Simulation summary

| Formula | System | Functional | Remark | Result |
|---|---|---|---|---|
| P63mc 4H-SiC with 2.78% Se occupancy of the C sublattice (1.3×10²¹ cm⁻³) | periodic array of neutral dopants, site beside 4 Si (hexagonal), at the undoped r2SCAN lattice, site symmetry m, no spin-orbit coupling | TASK on r2SCAN geometries | not checked against measurements; another form is close in energy, and other methods may prefer it; the conduction band edge is ill-defined | doping-induced shift of the lowest level of the split conduction band edge -0.876 eV; spectral weight carried by the lowest level arising from the conduction-band-edge splitting 31 %; energy shift on doping of the second-lowest component of the split conduction band minimum -0.032 eV; spectral weight of the second-lowest level of the split conduction band edge 49 %; change in energy on doping of the third-lowest component of the split conduction band edge 0.464 eV; spectral weight of the third-lowest component of the split conduction band edge 13 % |
| Sn-doped GaSb (F-43m, 2.7×10²⁰ cm⁻³, 1.56% of Ga sites substituted) | periodic array of neutral dopants, at the undoped r2SCAN+rVV10 lattice, no spin-orbit coupling | TASK on r2SCAN geometries | not checked against measurements | doping-induced shift of the lowest level of the split conduction band edge -0.066 eV; spectral weight carried by the lowest level arising from the conduction-band-edge splitting 83 %; energy shift on doping of the second-lowest component of the split conduction band minimum 0.065 eV; spectral weight of the second-lowest level of the split conduction band edge 16 % |
| rhombohedral InGaZnO4 (R3m) with Sn substituting for 25% of the Zn (3.1×10²¹ dopants per cm³) | crystal with Ga and Zn in separate layers, periodic array of neutral dopants, at the undoped r2SCAN lattice, site symmetry m, no spin-orbit coupling | HSE06 on r2SCAN geometries | not checked against measurements; the host is distorted throughout the cell; another form is close in energy, and other methods may prefer it; the conduction band edge is ill-defined | doping-induced shift of the lowest level of the split conduction band edge -1.365 eV; spectral weight carried by the lowest level arising from the conduction-band-edge splitting 64 %; energy shift on doping of the second-lowest component of the split conduction band minimum 1.421 eV; spectral weight of the second-lowest level of the split conduction band edge 33 % |
| O-doped BP (F-43m, 6.7×10²⁰ cm⁻³, 1.56% of P sites substituted) | periodic array of neutral dopants, at the undoped r2SCAN lattice, site symmetry 3m, no spin-orbit coupling | r2SCAN meta-GGA | not checked against measurements | doping-induced shift of the lowest sublevel of the split E_c (minority spin, ↓) -0.074 eV; spectral weight w of the lowest-lying sublevel of the minority-spin conduction-band edge 61 %; energy of the second-lowest minority-spin CBM-derived level relative to the undoped CBM 0.127 eV; spectral weight of the second-lowest-energy component of the split conduction band minimum in the minority-spin channel 27 %; minority-spin ΔE_CB of the third-lowest split conduction band edge level on doping 0.399 eV; minority-spin spectral weight of the third-lowest split conduction-band-edge level 10 % |
| c-BN:C (F-43m) with C_B on 1.56% of B sites, 1.3×10²¹ cm⁻³ | periodic array of neutral dopants, at the undoped r2SCAN lattice, site symmetry 3m, no spin-orbit coupling | LAK on r2SCAN geometries | not checked against measurements | doping-induced shift of the lowest sublevel of the split E_c (minority spin, ↓) -0.360 eV; spectral weight w of the lowest-lying sublevel of the minority-spin conduction-band edge 25 %; energy of the second-lowest minority-spin CBM-derived level relative to the undoped CBM 0.021 eV; spectral weight of the second-lowest-energy component of the split conduction band minimum in the minority-spin channel 66 %; minority-spin ΔE_CB of the third-lowest split conduction band edge level on doping 0.784 eV; minority-spin spectral weight of the third-lowest split conduction-band-edge level 8 % |
| P63mc 4H-SiC with 6.25% Te occupancy of the Si sublattice (3.0×10²¹ cm⁻³) | periodic array of neutral dopants, site beside 4 C (quasi-cubic), at the undoped r2SCAN lattice, site symmetry m, no spin-orbit coupling | HSE06 on r2SCAN geometries | not checked against measurements; its carriers are neither clearly free nor bound; the conduction band edge is ill-defined | doping-induced shift of the lowest level of the split conduction band edge -1.946 eV; spectral weight carried by the lowest level arising from the conduction-band-edge splitting 14 %; energy shift on doping of the second-lowest component of the split conduction band minimum -0.206 eV; spectral weight of the second-lowest level of the split conduction band edge 32 %; change in energy on doping of the third-lowest component of the split conduction band edge -0.079 eV; spectral weight of the third-lowest component of the split conduction band edge 17 % |
| 2H-WSe2 (space group P63/mmc) with Os replacing 4.17% of the W atoms (6.7×10²⁰ cm⁻³) | bulk layered crystal, periodic array of neutral dopants, at the undoped r2SCAN+rVV10 lattice, site symmetry mm2, no spin-orbit coupling | HSE06 on r2SCAN+rVV10 geometries | not checked against measurements | doping-induced shift of the lowest level of the split conduction band edge -0.144 eV; spectral weight carried by the lowest level arising from the conduction-band-edge splitting 25 %; energy shift on doping of the second-lowest component of the split conduction band minimum -0.088 eV; spectral weight of the second-lowest level of the split conduction band edge 21 %; change in energy on doping of the third-lowest component of the split conduction band edge -0.003 eV; spectral weight of the third-lowest component of the split conduction band edge 28 % |
| Ge (Fd-3m) doped with 0.781 at.% substitutional Se (3.4×10²⁰ cm⁻³) | periodic array of neutral dopants, at the undoped r2SCAN lattice, no spin-orbit coupling, conduction band edge taken at L | r2SCAN meta-GGA | not checked against measurements; its carriers are neither clearly free nor bound | doping-induced shift of the lowest level of the split conduction band edge -0.548 eV; spectral weight carried by the lowest level arising from the conduction-band-edge splitting 10 %; energy shift on doping of the second-lowest component of the split conduction band minimum -0.017 eV; spectral weight of the second-lowest level of the split conduction band edge 74 %; change in energy on doping of the third-lowest component of the split conduction band edge 0.214 eV; spectral weight of the third-lowest component of the split conduction band edge 9 % |
| Ta-doped ZnO (P63mc, 6.25% of Zn sites substituted, 2.6×10²¹ cm⁻³) | periodic array of neutral dopants, at the undoped r2SCAN lattice, site symmetry 1, no spin-orbit coupling | TASK on r2SCAN geometries | not checked against measurements; the host is distorted throughout the cell; another form is close in energy, and other methods may prefer it; its carriers are neither clearly free nor bound; the conduction band edge is ill-defined | doping-induced shift of the lowest level of the split conduction band edge -1.075 eV; spectral weight carried by the lowest level arising from the conduction-band-edge splitting 48 %; energy shift on doping of the second-lowest component of the split conduction band minimum 0.977 eV; spectral weight of the second-lowest level of the split conduction band edge 35 % |
| SiC (polytype 4H, P63mc) with 7.6×10²⁰ cm⁻³ of Be impurities at 1.56% occupancy of the C sublattice | periodic array of neutral dopants, site beside 4 Si (quasi-cubic), at the undoped r2SCAN lattice, site symmetry 3m, no spin-orbit coupling | TASK on r2SCAN geometries | not checked against measurements; another form is close in energy, and other methods may prefer it | doping-induced shift of the lowest sublevel of the split E_c (minority spin, ↓) 0.024 eV; spectral weight w of the lowest-lying sublevel of the minority-spin conduction-band edge 62 %; energy of the second-lowest minority-spin CBM-derived level relative to the undoped CBM 0.176 eV; spectral weight of the second-lowest-energy component of the split conduction band minimum in the minority-spin channel 28 % |
| monoclinic β polymorph of Ga2O3 (C2/m) with Ga-site Ta doping (site fraction 4.17%, dopant density 1.6×10²¹/cm³) | periodic array of neutral dopants, site beside 6 O, at the undoped r2SCAN lattice, site symmetry m, no spin-orbit coupling | HSE06 on r2SCAN geometries | not checked against measurements | doping-induced shift of the lowest sublevel of the split conduction band edge (majority spin) -0.653 eV; spectral weight of the lowest CBM-derived majority-spin level 8 %; energy shift upon doping of the second-lowest majority-spin level of the split conduction band minimum -0.086 eV; percentage spectral weight of the second-lowest split CBM level, majority-spin channel 90 % |
| HfS2:Nb (space group P-3m1) with Nb substituting 4.17% of Hf, [Nb_Hf] = 6.2×10²⁰ cm⁻³ | bulk layered crystal, periodic array of neutral dopants, at the undoped r2SCAN+rVV10 lattice, site symmetry 2/m, no spin-orbit coupling | LAK on r2SCAN+rVV10 geometries | not checked against measurements; another form is close in energy, and other methods may prefer it | doping-induced shift of the lowest sublevel of the split conduction band edge (majority spin) -0.296 eV; spectral weight of the lowest CBM-derived majority-spin level 30 %; energy shift upon doping of the second-lowest majority-spin level of the split conduction band minimum 0.064 eV; percentage spectral weight of the second-lowest split CBM level, majority-spin channel 47 % |
| monoclinic β polymorph of Ga2O3 (C2/m) with Ga-site Pb doping (site fraction 4.17%, dopant density 1.6×10²¹/cm³) | periodic array of neutral dopants, site beside 6 O, at the undoped r2SCAN lattice, site symmetry m, no spin-orbit coupling | LAK on r2SCAN geometries | not checked against measurements; another form is close in energy, and other methods may prefer it; the conduction band edge is ill-defined | doping-induced shift of the lowest sublevel of the split conduction band edge (majority spin) -1.303 eV; spectral weight of the lowest CBM-derived majority-spin level 42 %; energy shift upon doping of the second-lowest majority-spin level of the split conduction band minimum 0.584 eV; percentage spectral weight of the second-lowest split CBM level, majority-spin channel 57 % |
| InAlP2:O (space group P-4m2) with O substituting 6.25% of P, [O_P] = 1.4×10²¹ cm⁻³ | ordered alloy, periodic array of neutral dopants, at the undoped r2SCAN lattice, no spin-orbit coupling | LAK on r2SCAN geometries | not checked against measurements | doping-induced shift of the lowest sublevel of the split conduction band edge (majority spin) 0.114 eV; spectral weight of the lowest CBM-derived majority-spin level 48 %; energy shift upon doping of the second-lowest majority-spin level of the split conduction band minimum 0.170 eV; percentage spectral weight of the second-lowest split CBM level, majority-spin channel 20 %; doping shift of the third-lowest level of the split conduction-band edge in the majority-spin channel 0.339 eV; spectral weight of the third-lowest component of the split conduction band edge, spin majority 15 % |
| P-3m1 HfS2 doped with 3.1×10^20 cm^-3 V on Hf sites (2.08% substitution) | bulk layered crystal, periodic array of neutral dopants, at the undoped r2SCAN+rVV10 lattice, no spin-orbit coupling | LAK on r2SCAN+rVV10 geometries | not checked against measurements | doping-induced shift of the lowest sublevel of the split E_c (minority spin, ↓) -0.264 eV; spectral weight w of the lowest-lying sublevel of the minority-spin conduction-band edge 12 %; energy of the second-lowest minority-spin CBM-derived level relative to the undoped CBM 0.020 eV; spectral weight of the second-lowest-energy component of the split conduction band minimum in the minority-spin channel 83 % |
| cubic BN (F-43m) with Se on 1.56% of the N sites (1.3×10²¹ cm⁻³) | periodic array of neutral dopants, at the undoped r2SCAN lattice, no spin-orbit coupling | r2SCAN meta-GGA | not checked against measurements | doping-induced shift of the lowest level of the split conduction band edge -0.270 eV; spectral weight carried by the lowest level arising from the conduction-band-edge splitting 32 %; energy shift on doping of the second-lowest component of the split conduction band minimum -0.060 eV; spectral weight of the second-lowest level of the split conduction band edge 66 % |
| Sn-doped GaSb (F-43m, 5.5×10²⁰ cm⁻³, 3.12% of Ga sites substituted) | periodic array of neutral dopants, at the undoped r2SCAN+rVV10 lattice, no spin-orbit coupling | TASK on r2SCAN geometries | not checked against measurements | doping-induced shift of the lowest level of the split conduction band edge -0.083 eV; spectral weight carried by the lowest level arising from the conduction-band-edge splitting 70 %; energy shift on doping of the second-lowest component of the split conduction band minimum 0.030 eV; spectral weight of the second-lowest level of the split conduction band edge 29 % |
| c-BN:C (F-43m) with C_B on 6.25% of B sites, 5.3×10²¹ cm⁻³ | periodic array of neutral dopants, at the undoped r2SCAN lattice, site symmetry 3m, no spin-orbit coupling | r2SCAN meta-GGA | not checked against measurements; the conduction band edge is ill-defined | doping-induced shift of the lowest sublevel of the split conduction band edge (majority spin) -2.129 eV; spectral weight of the lowest CBM-derived majority-spin level 15 %; energy shift upon doping of the second-lowest majority-spin level of the split conduction band minimum 0.052 eV; percentage spectral weight of the second-lowest split CBM level, majority-spin channel 66 %; doping shift of the third-lowest level of the split conduction-band edge in the majority-spin channel 0.885 eV; spectral weight of the third-lowest component of the split conduction band edge, spin majority 16 % |
| F-43m phase of AlP with O-for-P substitution at 6.25% of the P positions (doping level 1.5×10²¹ cm⁻³) | periodic array of neutral dopants, at the undoped r2SCAN lattice, site symmetry 3m, no spin-orbit coupling | r2SCAN meta-GGA | not checked against measurements | doping-induced shift of the lowest sublevel of the split conduction band edge (majority spin) -0.959 eV; spectral weight of the lowest CBM-derived majority-spin level 11 %; energy shift upon doping of the second-lowest majority-spin level of the split conduction band minimum 0.032 eV; percentage spectral weight of the second-lowest split CBM level, majority-spin channel 65 %; doping shift of the third-lowest level of the split conduction-band edge in the majority-spin channel 0.479 eV; spectral weight of the third-lowest component of the split conduction band edge, spin majority 17 % |
| Zn2SnO4 (P4122) with Si on 12.5% of the Zn sites (3.1×10²¹ cm⁻³) | periodic array of neutral dopants, site beside 4 O, at the undoped r2SCAN lattice, site symmetry 1, no spin-orbit coupling | r2SCAN meta-GGA | not checked against measurements; the host is distorted throughout the cell; the conduction band edge is ill-defined | doping-induced shift of the lowest level of the split conduction band edge -0.863 eV; spectral weight carried by the lowest level arising from the conduction-band-edge splitting 72 %; energy shift on doping of the second-lowest component of the split conduction band minimum 1.188 eV; spectral weight of the second-lowest level of the split conduction band edge 15 % |
| InGaZnO4 (R3m) with Pb on 25% of the In sites (3.1×10²¹ cm⁻³) | crystal with Ga and Zn in separate layers, periodic array of neutral dopants, at the undoped r2SCAN lattice, no spin-orbit coupling | HSE06 on r2SCAN geometries | not checked against measurements; its carriers are neither clearly free nor bound; the conduction band edge is ill-defined | doping-induced shift of the lowest sublevel of the split conduction band edge (majority spin) -1.710 eV; spectral weight of the lowest CBM-derived majority-spin level 55 %; energy shift upon doping of the second-lowest majority-spin level of the split conduction band minimum 1.080 eV; percentage spectral weight of the second-lowest split CBM level, majority-spin channel 44 % |
| diamond:In (Fd-3m host, 1.56% In occupancy of the C sites, 2.8×10²¹ dopants per cm³) | periodic array of neutral dopants, at the undoped r2SCAN lattice, no spin-orbit coupling | LAK on r2SCAN geometries | not checked against measurements | doping-induced shift of the lowest sublevel of the split E_c (minority spin, ↓) 0.011 eV; spectral weight w of the lowest-lying sublevel of the minority-spin conduction-band edge 49 %; energy of the second-lowest minority-spin CBM-derived level relative to the undoped CBM 0.110 eV; spectral weight of the second-lowest-energy component of the split conduction band minimum in the minority-spin channel 38 % |
| InSb (F-43m) with Pb on 3.12% of the In sites (4.5×10²⁰ cm⁻³) | periodic array of neutral dopants, at the undoped r2SCAN+rVV10 lattice, no spin-orbit coupling | TASK on r2SCAN geometries | not checked against measurements; its carriers are neither clearly free nor bound; the conduction band edge is ill-defined | doping-induced shift of the lowest sublevel of the split conduction band edge (majority spin) -0.319 eV; spectral weight of the lowest CBM-derived majority-spin level 60 %; energy shift upon doping of the second-lowest majority-spin level of the split conduction band minimum 0.255 eV; percentage spectral weight of the second-lowest split CBM level, majority-spin channel 37 % |
| F-43m phase of AlP with S-for-P substitution at 6.25% of the P positions (doping level 1.5×10²¹ cm⁻³) | periodic array of neutral dopants, at the undoped r2SCAN lattice, no spin-orbit coupling | HSE06 on r2SCAN geometries | not checked against measurements | doping-induced shift of the lowest level of the split conduction band edge -0.261 eV; spectral weight carried by the lowest level arising from the conduction-band-edge splitting 33 %; energy shift on doping of the second-lowest component of the split conduction band minimum -0.036 eV; spectral weight of the second-lowest level of the split conduction band edge 67 % |
| c-SrTiO3:Hf (Pm-3m) with Hf_Ti on 12.5% of Ti sites, 2.1×10²¹ cm⁻³ | periodic array of neutral dopants, at the undoped r2SCAN lattice, no spin-orbit coupling | LAK on r2SCAN geometries | not checked against measurements; forms that distort the whole host were lower | doping-induced shift of the lowest level of the split conduction band edge 0.054 eV; spectral weight carried by the lowest level arising from the conduction-band-edge splitting 71 %; energy shift on doping of the second-lowest component of the split conduction band minimum 0.458 eV; spectral weight of the second-lowest level of the split conduction band edge 25 % |
| P-4m2 InAlP2 doped with 6.8×10^20 cm^-3 Se on P sites (3.12% substitution) | ordered alloy, periodic array of neutral dopants, at the undoped r2SCAN lattice, no spin-orbit coupling | HSE06 on r2SCAN geometries | not checked against measurements | doping-induced shift of the lowest level of the split conduction band edge -0.180 eV; spectral weight carried by the lowest level arising from the conduction-band-edge splitting 45 %; energy shift on doping of the second-lowest component of the split conduction band minimum 0.014 eV; spectral weight of the second-lowest level of the split conduction band edge 50 % |
| F-43m phase of BP with C-for-B substitution at 6.25% of the B positions (doping level 2.7×10²¹ cm⁻³) | periodic array of neutral dopants, at the undoped r2SCAN lattice, no spin-orbit coupling | r2SCAN meta-GGA | not checked against measurements | doping-induced shift of the lowest level of the split conduction band edge -0.216 eV; spectral weight carried by the lowest level arising from the conduction-band-edge splitting 90 %; energy shift on doping of the second-lowest component of the split conduction band minimum 0.635 eV; spectral weight of the second-lowest level of the split conduction band edge 8 % |
| N-doped CdTe (F-43m, 9.0×10²⁰ cm⁻³, 6.25% of Te sites substituted) | periodic array of neutral dopants, at the undoped r2SCAN+rVV10 lattice, no spin-orbit coupling | HSE06 on r2SCAN geometries | not checked against measurements | doping-induced shift of the lowest level of the split conduction band edge -0.334 eV; spectral weight carried by the lowest level arising from the conduction-band-edge splitting 88 %; energy shift on doping of the second-lowest component of the split conduction band minimum 1.730 eV; spectral weight of the second-lowest level of the split conduction band edge 9 % |
| cubic SrTiO3 (Pm-3m) with Zr on 3.7% of the Ti sites (6.2×10²⁰ cm⁻³) | periodic array of neutral dopants, at the undoped r2SCAN lattice, no spin-orbit coupling | LAK on r2SCAN geometries | not checked against measurements; forms that distort the whole host were lower | doping-induced shift of the lowest level of the split conduction band edge 0.020 eV; spectral weight carried by the lowest level arising from the conduction-band-edge splitting 89 %; energy shift on doping of the second-lowest component of the split conduction band minimum 0.233 eV; spectral weight of the second-lowest level of the split conduction band edge 10 % |
| InSb (F-43m) with N on 1.56% of the Sb sites (2.3×10²⁰ cm⁻³) | periodic array of neutral dopants, at the undoped r2SCAN+rVV10 lattice, no spin-orbit coupling | TASK on r2SCAN geometries | not checked against measurements | doping-induced shift of the lowest level of the split conduction band edge -0.423 eV; spectral weight carried by the lowest level arising from the conduction-band-edge splitting 59 %; energy shift on doping of the second-lowest component of the split conduction band minimum 0.415 eV; spectral weight of the second-lowest level of the split conduction band edge 37 % |
| hexagonal WSe2 (2H, P63/mmc) with 12.5% V occupancy of the W site (2.0×10²¹ V atoms/cm³) | bulk layered crystal, periodic array of neutral dopants, at the undoped r2SCAN+rVV10 lattice, no spin-orbit coupling | HSE06 on r2SCAN+rVV10 geometries | not checked against measurements | doping-induced shift of the lowest sublevel of the split E_c (minority spin, ↓) 0.123 eV; spectral weight w of the lowest-lying sublevel of the minority-spin conduction-band edge 74 %; energy of the second-lowest minority-spin CBM-derived level relative to the undoped CBM 0.289 eV; spectral weight of the second-lowest-energy component of the split conduction band minimum in the minority-spin channel 19 % |
| In2O3:As (Ia-3, [As] = 9.5×10²⁰ cm⁻³, 3.12% of In sites) | periodic array of neutral dopants, site beside 6 O, at the undoped r2SCAN lattice, site symmetry 1, no spin-orbit coupling | r2SCAN meta-GGA | not checked against measurements; another form is close in energy, and other methods may prefer it; the conduction band edge is ill-defined | doping-induced shift of the lowest level of the split conduction band edge -0.695 eV; spectral weight carried by the lowest level arising from the conduction-band-edge splitting 44 %; energy shift on doping of the second-lowest component of the split conduction band minimum 0.458 eV; spectral weight of the second-lowest level of the split conduction band edge 53 % |